Computed values

interstitial C near the interface between nitrided SiO2 and the (11-20) face of 4H-SiC, 0.9 Å into the 4H-SiC from interface 2, bonded to 1 O at charge +2, bonded to 1 N + 3 Si at charge -2
functional: TASK
remark: one site in one model; the same calculation in HSE06 missed its lab check
thermodynamic transition level ε(+1/0) relative to the 4H-SiC valence band maximum: 0.82 eV
thermodynamic transition level ε(0/-1) relative to the 4H-SiC valence band maximum: 2.53 eV